Simulation summary

Task: estimate the RPBE result for a (010)-oriented surface of La₂RuCu₂ (Cmcm) (remark: on (010), next to La and Ru).
Answer: energy of N2's fragments side by side in RPBE -1.06 eV

Q: What does RPBE give for the (010) surface of Co3Si (Cmmm) (remark: on (010), next to Co and Si)?
A: The energy of N2's fragments side by side in RPBE is -0.35 eV.